Calculated properties

r²SCAN+rVV10 gives an Al atom (in C2H6Al; bonded to 2 C, and to 3 O of the surface) of the adsorbed product of the step O-H* + AlMe3 → O-AlMe2* + CH4 on hydroxylated β-Ga2O3(010) surface with 5.8 terminal and 5.8 bridging OH groups per nm² (surface coverage 0.73 nm⁻²) (remark: the product may have lower forms) a shortest bond length Al-C of 1.99 Å, a longest bond length Al-C of 2.00 Å, a shortest bond length Al-O (to the surface) of 1.87 Å, a longest bond length Al-O (to the surface) of 2.01 Å and a height above the adsorbate-free surface's top heavy atom of 0.1 Å.